{"compound": "bare Ir(111) slab", "system": "surface Ir atom (bonded to 9 Ir, and to Co of the adsorbate; level with the adsorbate-free surface's top heavy atom; one of 3 alike) beside reacted CoCp(CO)2 (split into C5H5Co (on Ir) and 2 × CO (on Ir)), 0.98 nm⁻² coverage", "method": "r2SCAN on r2SCAN+rVV10 geometries", "remark": "other products may be lower", "Ir Bader charge (ground state) [e]": -0.12, "Bader charge of Ir with the core hole (hole charge included) [e]": -0.28, "max–min spread in initial-state Ir 4f7/2 chemical shifts among like atoms [eV]": 0.10}